DFT results

At the r2SCAN level, wurtzite Al0.75Sc0.25N:Hf with 6.25% cation-site substitution and 2.08% of cation sites vacant for charge compensation ((0001) film, biaxial strain ε = -1%, one Al32Sc12Hf3N48 quasirandom cell, no domain walls) (remark: the same calculation in r2SCAN+rVV10 missed its lab check) shows a d33,f along the film normal of 10.59 pm/V.

At the transition-state theory on CCSD(T)//PBE0-D3(BJ) level, the gas-phase reaction B(OMe)3 + H2O → B(OH)(OMe)2 + MeOH (remark: not checked against measurements; the barrier from the reactants' complex may be much higher) shows a log10 of the rate per molecule in s⁻¹ at a co-reactant partial pressure of 100 Pa and 200 °C of -8.3, a log10 of the rate per molecule in s⁻¹ at a co-reactant partial pressure of 100 Pa and 300 °C of -6.4 and a log10 of the rate per molecule in s⁻¹ at a co-reactant partial pressure of 100 Pa and 400 °C of -5.0.